Simulation summary

Sr at the Zr position in ordered PbZr$_{0.5}$Ti$_{0.5}$O$_{3}$ (#160) was studied in hybrid DFT (HSE06) (remark: this charge state isn't settled), where its distance from the Sr atom to its nearest neighbour, O (charge +2) equals 2.27 Å, its displacement of the Sr atom from the lattice site (charge +2) equals 0.30 Å, its distance from the Sr atom to its nearest neighbour, O (charge -2) equals 2.28 Å and its displacement of the Sr atom from the lattice site (charge -2) equals 0.07 Å.

Within RPBE//rev-vdW-DF2, the reaction SiH3CH3* → CH3* + SiH3* on Ni/Si-terminated NiSi(111) precovered with 1.9 dmap per nm² (1.54 nm² cell, dmap: 1-dimethylamino-2-propoxide) (remark: not checked against measurements; an adsorbed state may be short-lived; the layer has a lower arrangement that the search missed) is found to have a reaction energy (each species adsorbed separately) of -1.17 eV.

A vacant Ga site next to B at the Ga position in cubic gallium monoarsenide (charge 0, spin 3/2, about Cs symmetry, nucleus: As with 4 Ga at 2.45 to 2.47 Å, 7.27 Å from the atom with the most spin, mean of 2 alike) was studied in PBEsol on HSE06 geometries (remark: the ground state is unsure; not a gapped ground state in this method; the isotropic part lacks core polarization; in a test radical the isotropic part was over 25% off the all-electron value), where its isotropic ⁷⁵As hyperfine coupling a equals 11.3 MHz and its axial ⁷⁵As hyperfine coupling b (A∥ = a + 2b) equals 5.09 MHz.

Within ωB97M-V/SMD//B3LYP-D4 with 12 explicit outer waters, [Pd(C$_{2}$O$_{4}$)(OH)(H$_{2}$O)]⁻(aq) (square planar, singlet, ligand bound by 2 carboxyl O; ligand, in any protonation state: oxalate) is found to have a total intrinsic atomic orbital charge on the outer waters of -0.19 e.

gaseous iPrCp (name: isopropylcyclopentadienyl radical) was studied in binary-encounter-Bethe (BEB) theory on G0W0 levels//ωB97X-D3(BJ) (remark: not checked against measurements), where its electron energy at the peak of the ionization cross section equals 72 eV.

polar orthorhombic (Pca21) Hf0.5Zr0.5O2 with Tm on 12.5% of the cation sites and compensating vacancies on 3.12% of the O sites (stress-free, one quasi-random Hf14Zr14Tm4O62 cell, lowest unconstrained path found for polarization reversal in 32 formula units) was studied in DFT-PBEsol (remark: not checked against measurements), where its switching barrier equals 38.0 meV per formula unit.

Within DD-PBE0 on HSE06 geometries, F on N's site next to Mn on Ga's site in wurtzite GaN (P63mc) (charge +2, spin 2, about Cs symmetry, nucleus: Ga with 4 N at 1.94 to 1.97 Å, 3.3 Å from the atom with the most spin) (remark: the isotropic part lacks core polarization) is found to have an isotropic ⁶⁹Ga hyperfine coupling a of 17.0 MHz and an axial ⁶⁹Ga hyperfine coupling b (A∥ = a + 2b) of 1.05 MHz.

Within hybrid DFT (HSE06), an adatom of Ni on free-standing monolayer MoS2 (2H) under 2% biaxial compression (remark: such sites, shapes and spins missed their lab check) is found to have a net spin moment (charge +1) of 1 μB, a distance from the Ni atom to its nearest neighbour, S (charge +1) of 2.23 Å, a height of the Ni atom above the sheet's outer atomic plane (charge +1) of 1.28 Å, a Bader charge of the Ni atom (charge +1) of 0.65 e, a net spin moment (charge 0) of 0.0 μB and a distance from the Ni atom to its nearest neighbour, S (charge 0) of 2.09 Å.

The band of the bend of OH bonded to Ga and In (the 5th highest in wavenumber of 5 such; one mode per cell) at the reacting site after the step O-SiH2(NEt2)* + H2O → O-SiH2(OH)* + HNEt2 (earlier: SiH2(NEt2)2 binds at O-H and loses NEt2 as HNEt2) on a-InGaZnO$_{4}$ terminated by OH at an areal density of 6.9 nm⁻² (1.2 nm² surface cell) was studied in r2SCAN+rVV10 (remark: such values missed their lab check in r2SCAN+rVV10; one small patch, and a learned potential made the glass; the product may have lower forms), where its harmonic wavenumber equals 431 cm-1.

A Cl atom (bonded to Al; accepting 2 H bonds from N) of intact adsorbed AlMe2Cl on TiN(111) with a full NH adlayer extending the nitrogen sublattice (adsorbate coverage of 1.08 per nm²) was studied in r2SCAN on r2SCAN+rVV10 geometries (remark: an idealized termination; a bond of the surface opens), where its Bader charge of Cl (ground state) equals -0.82 e.

Within r2SCAN ΔSCF on r2SCAN+rVV10 geometries, a C atom (bonded to 3 H and C; C-C 1.53 Å) of intact adsorbed Ru(EtCp)2 on bare (0001) β-Si$_{3}$N$_{4}$ (adsorbate coverage of 0.67 per nm²) (remark: its lab check passed, but had no case like this; the surface is metastable, as it has a lower form; partly dissociated, with a bond stretched by over 18%) is found to have a core-level C 1s binding energy (from the vacuum level of the adsorbate-free surface, calibrated to one measured line) of 290.49 eV.

Within r2SCAN on r2SCAN+rVV10 geometries, an F atom (bonded to Si of the surface; one of 3 alike) of reacted ClF3 (split into Cl (on Si) and 3 × F (on Si)) on Si(100)-(2×1):F with F–Si–Si–F dimers (adsorbate coverage of 0.85 per nm²) (remark: other products may be lower) is found to have a Bader charge of F (ground state) of -0.85 e, a Bader charge of F (with the core hole, counting its charge) of -0.05 e, an adsorbate's gain of Bader electrons with the core hole (which overstates the charge transfer) of 0.13 and a range of the initial-state F 1s shifts over the like atoms (highest less lowest) of 0.38 eV.

the short-circuited Ta(110)/Pca2_1-Hf$_{0.5}$Zr$_{0.5}$O$_{2}$(001)/Ta(110) heterostructure (8 cation layers thick, ordered alloy, bcc Ta strained to match the film, abrupt interfaces, single domain, polarization referenced to cubic fluorite) was studied in TASK on r2SCAN+rVV10 geometries (remark: not checked against measurements), where its out-of-plane electric field in the film (negative if it opposes the polarization) equals 3.6 MV/cm.

the reaction Al(N(CH3)2)2(Cp)* → Al(N(CH3)2)(Cp)* + N(CH3)2* on Al/Cu-terminated η2-CuAl(001) (axes b < c < a) was studied in rev-vdW-DF2 (remark: this method missed its lab check), where its energy of the transition state relative to the gas-phase reactant equals -2.44 eV.

Ca at the Ga position next to Al at the Ga position in monoclinic gallium sesquioxide (charge 0, spin 1/2, on the Ga site with 6 O at a mean 2.00 Å and the Ga site with 6 O at a mean 2.00 Å, about C1 symmetry, nucleus: Ga with 4 O at 1.81 to 1.92 Å, 1.92 Å from the atom with the most spin) was studied in DD-PBE0 on HSE06 geometries (remark: the isotropic part lacks core polarization), where its isotropic ⁶⁹Ga hyperfine coupling a equals -69.6 MHz and its axial ⁶⁹Ga hyperfine coupling b (A∥ = a + 2b) equals 1.96 MHz.

the 8-formula-unit perovskite BaTiO$_{3}$ cell containing 2 Na in place of Ba and 1 vacant O site (lowest-energy configuration found, zero stress, space group Pm, pseudocubic axes a ≤ b ≤ c, single-domain response at 0 K and constant strain) was studied in DFT-PBEsol (remark: the same calculation in r2SCAN+rVV10 missed its lab check; a very soft mode makes the permittivity uncertain along one axis; the cell is polar, so this may be a frozen ferroelectric's response), where its lowest principal static permittivity equals 26.2, its middle principal static permittivity equals 59.0 and its highest principal static permittivity equals 398.